DFT results

- BaSrCu2S3 (space group P21): r2SCAN meta-GGA calculated density 4.77 g cm⁻³, decomposition energy (negative if stable) 37 meV per atom, E_coh per atom 4.40 eV per atom
- spinel Cu2GeO4 (space group I41/amd, No. 141): r2SCAN+U calculated density 5.88 g cm⁻³
- Mn2Pd3S6 (space group Im-3m, No. 229): r2SCAN meta-GGA calculated density 4.44 g cm⁻³, E_coh per atom 3.93 eV per atom, total density of states (TDOS) at EF 0.185 per eV per atom
- IrSbTe4 (space group P1, No. 1): r2SCAN+rVV10 calculated density 8.06 g cm⁻³, decomposition energy (negative if stable) 54 meV per atom, E_coh per atom 3.59 eV per atom, total density of states (TDOS) at EF 0.11 per eV per atom
- Ti2SeS2 (space group C2/m): HSE06+D3 calculated density 4.65 g cm⁻³
- MoCrInC (space group P-6m2): GGA-PBEsol calculated density 8.53 g cm⁻³, decomposition energy (negative if stable) 98 meV per atom, total density of states (TDOS) at EF 0.65 per eV per atom
- Li3NbO3 (space group Pnma, No. 62): r2SCAN meta-GGA calculated density 4.08 g cm⁻³, decomposition energy (negative if stable) 93 meV per atom, E_coh per atom 5.06 eV per atom
- SrIr2O5 (space group P42/mnm): r2SCAN+rVV10 calculated density 9.39 g cm⁻³, decomposition energy (negative if stable) 97 meV per atom, E_coh per atom 5.38 eV per atom, total density of states (TDOS) at EF 0.39 per eV per atom
- BeMgNiSn (space group F-43m, No. 216): r2SCAN meta-GGA calculated density 6.01 g cm⁻³, E_coh per atom 3.24 eV per atom, total density of states (TDOS) at EF 0.279 per eV per atom
- CCaTaW (space group Amm2, No. 38): r2SCAN meta-GGA calculated density 8.65 g cm⁻³, decomposition energy (negative if stable) 35 meV per atom, E_coh per atom 6.72 eV per atom, total density of states (TDOS) at EF 0.61 per eV per atom
- GaO (space group P63/mmc, No. 194), no spin: r2SCAN meta-GGA calculated density 5.47 g cm⁻³, E_coh per atom 4.45 eV per atom
- AgGeSn2Ta2TiZn (space group Pm, No. 6): r2SCAN meta-GGA calculated density 9.64 g cm⁻³, decomposition energy (negative if stable) 115 meV per atom, E_coh per atom 4.57 eV per atom, total density of states (TDOS) at EF 0.39 per eV per atom